First-principles data

SrLaIr (P3m1); r2SCAN+rVV10; average volume per atom: 35.5 Å3/atom
BaAl2O(BO3)2 (R32), Ba vacancy; DD-RSH-CAM (remark: further charges may be stable); (-/2-) charge transition level above the VBM: 3.48 eV; (-/2-) charge transition level below the CBM: 5.77 eV
KCu4AsS4 (P21), Ba on K's site, in the growth that favours it most; r2SCAN with HSE06 band edges (remark: further charges may be stable); defect formation energy with E$_F$ halfway between the VBM and CBM: 0.70 eV
rocksalt palladium monohydride(100) slab, top layer PdH, then PdH; r²SCAN; work function Φ: 4.80 eV